Calculated properties

LDA predicts that rhombohedral Zr2GaN (space group No. 160) (remark: doubtful: it includes the strain energy of another functional's geometry) has a heat of formation of -1.38 eV/atom. GGA-PBEsol predicts that rhombohedral Ga3Al2N3Sb2 (space group No. 160) has a heat of formation of -0.37 eV/atom. r2SCAN+D3(BJ)-ATM predicts that tetragonal K2CdTiO4 (space group No. 82) has a heat of formation of -2.28 eV/atom. WC predicts that monoclinic AlNb4 (space group No. 12) has a density of states within about 0.2 eV of the Fermi energy of 1.044 states/eV per atom. HSE gives LuScHf2Ge8 (space group Cm) a calculated energy band gap of 0.00 eV. GGA-PBEsol gives triclinic InPSSe3 (space group No. 1) a static εr of 11.4. GGA-PBEsol predicts that trigonal AgCuBr6 (space group No. 149) has a density of states within about 0.2 eV of the Fermi energy of 1.171 states/eV per atom, a C11 of 43.67 GPa, a C12 of 44.58 GPa, a C13 of 38.67 GPa, a C33 of 53.52 GPa and a C44 of 10.68 GPa. rVV10 gives monoclinic HfZrS3Se (space group No. 6) (+1% uniaxial deformation along [001]) a volume of 23.9 Å³ per atom. HSE gives Nb2W (space group P-3m1) a density of states within about 0.4 eV of the Fermi energy of 0.767 states/eV per atom and a frequency of the highest optical mode at Γ in the computed cell of 253.5 1/cm. r2SCAN+SOC gives Pb4S2SeTe (space group P4mm) a volume of 30.0 Å³ per atom. GLLB-SC predicts that rhombohedral Ge5HfN8 (space group No. 166) has a harmonic mean of the directional hole effective masses of 0.479 m₀. PET-OMat-S+D3(BJ) (machine-learned potential) gives LaAlS2 (space group Pm) a frequency of the highest optical mode at Γ in the computed cell of 397.1 1/cm.